[r²SCAN+rVV10] polar orthorhombic (Pca21) ZrO2 with Be on 3.12% of the cation sites and compensating vacancies on 1.56% of the O sites, (111) film, biaxial strain ε = -2%, one quasi-random cation arrangement in a Zr31BeO63 cell: mean polar off-site displacement of the anion sublattice from fluorite = 0.286 angstrom